Calculated properties

| Crystal | Space group | Case | Method | Remark | Result | measured |
|---|---|---|---|---|---|---|
| CoCuRh4O8 | F-43m | - | r2SCAN+rVV10 | - | net spin moment 0.29 μB/atom | - |
| CaMgO4 | P21/c | - | GGA-PBEsol | - | static ε_r 10.1 | - |
| Hf3CN2 | C2/m | B dopant on a C site, 1 in 5 | r²SCAN | - | DOS within ~0.4 eV of E_F 0.225 states/eV per atom | - |
| SnGe3 | P63mc | neutral Sn vacancy, 32-atom cell, Sn-rich | SevenNet-0 (machine-learned potential) | - | formation energy E_f 1.15 eV | - |
| Hg2PBr (11-20) surface | R3m | 8.6 Å film | GGA-PBE | - | CBM depth below vacuum 4.07 eV | - |
| Hg5SeTe4 (010) surface | Cm | 9.1 Å film | GGA-PBEsol | - | ionization potential 4.98 eV | - |
| Hf3Ti2MoN6 | P-62m | - | GGA-PBEsol | - | DOS within ~0.4 eV of E_F 0.347 states/eV per atom | - |
| Ga3Se2S | - | sheet | PBE0@PBE | - | CBM depth below vacuum 3.35 eV | - |
| VFe3N | P4/mmm | - | optB88-vdW | doubtful | net spin moment 0.67 μB/atom | - |
| LaIn3 | Pm-3m | Sb dopant on an In site, 4.17% Sb | GGA-PBE | - | DOS within ~0.4 eV of E_F 0.455 states/eV per atom | - |
| B1 calcium selenide (110) surface | - | 10.4 Å film | MS2 | doubtful: it includes the strain energy of another functional's geometry | surface formation energy 0.90 J/m² | - |
| Sc6In2CN | Fm-3m | Pb dopant on an In site, 1 in 8 | r²SCAN | - | DOS within ~0.4 eV of E_F 0.360 states/eV per atom | - |
| Hf2CN (11-20) surface | R-3m | 8.1 Å film | r²SCAN | - | DOS within ~0.2 eV of E_F 0.325 states/eV per atom | - |
| α-SnO | P4/nmm | sheet, 4 layers | DFT-LDA | - | calculated min. direct gap 1.725 eV | bulk SnO (P4/nmm): smallest direct gap 2.27 eV |
| LaYAl2O6 | R32 | neutral Y vacancy, 40-atom cell | GGA-PBE | - | average outward relaxation of the first-neighbor shell around the defect 0.235 Å; maximum host-atom displacement 0.235 Å | - |
| monoclinic CoGe | C2/m | (110) surface, 10.7 Å film | RPBE | - | WF 4.45 eV | - |
| Bi3SbAs2Se3Te6 | - | sheet | revTPSS | - | calculated E_gap 0.56 eV | - |
| Zn3Al5 | P2/m | Mg dopant on a Zn site (next to 8 Al and 4 Zn), 1 in 12 | r²SCAN | doubtful | substitution energy E_sub -0.05 eV | - |
| In2Ga3As4Sb | Cm | - | GGA-PBE | - | ΔH_f -0.27 eV atom⁻¹ | - |
| PbTe | P63/mmc | (010) surface, 15.5 Å film | optB86b-vdW | - | calculated E_gap 0.43 eV | bulk PbTe (rock salt, Fm-3m): band gap 0.31 eV (300 K) |
| calcium nitride chloride (11-20) surface | P-3m1 | 3.6 Å film | GGA-PBE | - | calculated min. direct gap 0.825 eV | - |
| Ga4SbAs2P | P-42m | - | PET-OMat-S (machine-learned potential) | - | G_VRH 37.48 GPa; E_Hill 92.33 GPa; frequency of the highest optical mode at Γ in the computed cell 306.6 cm⁻¹; mixing enthalpy with respect to P-43m Ga4As3P and P-43m Ga4Sb3P 18.72 meV per atom; Voigt-Reuss-Hill Poisson ratio ν_VRH 0.232; theoretical Vickers hardness (H_v, empirical model) 5.660 GPa | - |
| IrPd (11-20) surface | R-3m | 8.2 Å film | r²SCAN | - | WF 4.83 eV | - |
| Be4NiSi | F-43m | neutral Be-on-Ni antisite, 24-atom cell, from the pure elements | GGA-PBEsol | - | formation energy E_f 2.15 eV | - |